DFT results

formula	space group	case	theory	remark	result
B-doped anatase TiO2 with 1 B on the Ti sublattice and 1 H at interstitial sites per 8 f.u.	-	lowest arrangement found, stress-free, space group P1	r2SCAN+rVV10	not checked against measurements	mean bond length of Ti 1.936 Å; shortest bond of Ti 1.790 Å; effective coordination number of Ti 5.6; largest displacement of Ti from its ideal site 0.16 Å; mean bond length of B 1.377 Å; shortest bond of B 1.352 Å
reaction Ru(C6H6)(chd)(g) + 24 N2O(g) → Ru(s) + 12 CO2(g) + 7 H2(g) + 24 N2(g)	-	chd: 1,3-cyclohexadiene	optB88-vdW//rev-vdW-DF2	this method missed its lab check, putting depositions too far uphill	electronic reaction energy -57.20 eV; reaction free energy with each gas at 1 bar (200 °C) -71.63 eV; reaction free energy with each gas at 1 bar (300 °C) -74.17 eV; reaction free energy with each gas at 1 bar (400 °C) -76.76 eV
gas-phase dissociation HfCp2(NH2)2 → HfCp2(NH2) + NH2	-	-	ωB97M-V//ωB97X-D3(BJ)	not checked against measurements	bond dissociation energy at 0 K 3.75 eV
BCl3 adsorbed on hydroxylated α-quartz SiO2(0001) with 9.7 geminal OH groups per nm²	-	coverage 0.70 per nm², intact	r2SCAN+rVV10	this method missed its lab check	adsorption energy (negative if bound) -0.70 eV
O3 on rutile SnO2(110) with a fluorinated surface of 4.7 terminal and 4.7 bridging F per nm²	-	coverage 0.78 per nm², intact	r2SCAN+rVV10	-	deformation energy of the surface 0.05 eV; deformation energy of the adsorbate 0.00 eV; interaction energy of the deformed adsorbate and surface -0.41 eV; nonlocal dispersion term of the adsorption energy -0.18 eV; zero-point energy change on adsorption 0.04 eV; highest harmonic wavenumber of the adsorbate 1228 cm-1
monoclinic hafnium dioxide	-	lithium at an interstitial site neighboring aluminum at the hafnium position, in its lowest form at each charge	DD-r2SCAN	not checked against measurements	relaxation volume (charge +1, Fermi level at the valence band top) -1.6 Å³; relaxation volume (charge +1, Fermi level at the conduction band bottom) -0.3 Å³
AlH3 adsorbed on Al/Ir-terminated IrAl(110)	-	-	detailed balance with unit sticking on rev-vdW-DF2	this method missed its lab check on binding energies; a bond is so stretched that an adsorbate may be little more than its pieces	log10 of the desorption rate constant in s⁻¹ (200 °C) -22.7; log10 of the desorption rate constant in s⁻¹ (300 °C) -16.0; log10 of the desorption rate constant in s⁻¹ (400 °C) -11.3
wurtzite GaN with Gd on 8.33% of the cation sites	-	(0001) film at +3% biaxial strain, one quasi-random Ga44Gd4N48 cell	r2SCAN+rVV10	not checked against measurements	lattice constant a 3.332 Å; lattice constant c 5.122 Å
amorphous Ga-Zn oxide (Ga:Zn = 1:1)	-	O atom (bonded to 1 Ga and 3 Zn at 1.87 to 2.11 Å), defect-free, quenched sample 2	HSE06 on r2SCAN geometries	such values missed their lab check; a learned potential made the glass; the sign means little, as η is near 1	quadrupole coupling C_Q of ¹⁷O 4.02 MHz
the gas-phase reaction IrF → Ir + F	-	-	PBE0-D3(BJ)	not checked against measurements; spin-orbit coupling is treated only roughly	bond dissociation enthalpy at 298 K 367.7 kJ/mol; reaction entropy at 298 K and 1 bar 106 J/(mol K)
LaB2C2	P4/mbm	r2SCAN structure	DFT-r2SCAN	-	ballistic conductance per area (across the (001) plane) 0.334 ×10¹⁵ S/m²; ballistic conductance per area (across the (100) plane) 0.479 ×10¹⁵ S/m²; ballistic conductance per area (across the (110) plane) 0.483 ×10¹⁵ S/m²; ballistic conductance per area (across the (101) plane) 0.391 ×10¹⁵ S/m²; ballistic conductance per area (across the (111) plane) 0.411 ×10¹⁵ S/m²
missing O atom near the interface of a SiO2 film on Si(001)	-	3.9 Å into the amorphous SiO2 from interface 2, at a site bonded to 2 Si	DFT-HSE06	one site in one model	net spin moment (charge state 0) 0.00 μB; shortest distance across the vacancy, Si-Si (charge state 0) 2.48 Å
gas-phase ligand-exchange reaction IrCl(CO)3 + Zn(C2H5)2 → Ir(C2H5)(CO)3 + Zn(C2H5)Cl	-	-	transition-state theory with Eckart tunneling on r2SCAN-D4//ωB97X-D3(BJ)	not checked against measurements; overstated, as the saddle lies below the reactants	log10 of the rate constant in cm³ molecule⁻¹ s⁻¹ (100 °C, high-pressure limit) -13.0; log10 of the rate constant in cm³ molecule⁻¹ s⁻¹ (200 °C, high-pressure limit) -13.7; log10 of the rate constant in cm³ molecule⁻¹ s⁻¹ (300 °C, high-pressure limit) -14.1; log10 of the rate constant in cm³ molecule⁻¹ s⁻¹ (400 °C, high-pressure limit) -14.4
zinc-blende GeSi	F-43m	Re on Ge's site, ordered model, charge -1, no free-carrier scattering, 1e20 defects/cm³	PBEsol (partly with r2SCAN force constants) + T-matrix and Boltzmann transport	the same calculation in r2SCAN missed its lab check on dopants that give free carriers; the real, disordered material conducts heat much less well	lattice thermal conductivity at 300 K (with only the defect's mass change) 46.2 W/(m K); lattice thermal conductivity at 300 K (with only the defect's force-constant change) 71.6 W/(m K)
7 at.% F-doped silica glass (SiOF) modeled as Si36F8O68	-	one HF molecule	transition-state theory on PBE0-D3(BJ) on r2SCAN+rVV10 geometries	not checked against measurements; the glass is a bond-switching model; uncertain by an order of magnitude or more; a real film may be far more permeable; in some cells the gas only turns or shifts at the saddle	log10 of the permeability in mol/(m s Pa) (dilute gas, 200 °C, median over 5 cells) -15.5; log10 of the permeability in mol/(m s Pa) (dilute gas, 400 °C, median over 5 cells) -15.3; log10 of the permeability in mol/(m s Pa) (dilute gas, 900 °C, median over 5 cells) -14.9
lone cobalt (Co) atom on free-standing pristine monolayer h-BN, lattice stretched 4% in both in-plane directions	-	-	HSE06+rVV10 on r2SCAN+rVV10 geometries	not checked against measurements; assumes that the spin changes freely	barrier to pass through the sheet from where it lands 4.19 eV